DFT results

crystal; symmetry; functional; atomic volume [Å3/atom]
molybdenum tungsten nitride Mo3W5N8; C2/m; PET-OMat-S (machine-learned potential); 10
Ba4SrZn5 intermetallic; P4/mmm; r²SCAN; 33
Ti3Ir2Pt; P4/mmm; PBEsol; 15
hafnium nitride Hf2N; P-3m1; SevenNet-0 (machine-learned potential); 15
SiGe3O8; P-4; PET-OMAD-S (machine-learned potential); 16
Si5Ge3C2; Cm; PBEsol; 16
gold indium silicide Au4InSi; P-1; MACE-MPA-0 (machine-learned potential); 20
Ba4SeSTe2; Pmm2; PET-OMAD-S (machine-learned potential); 38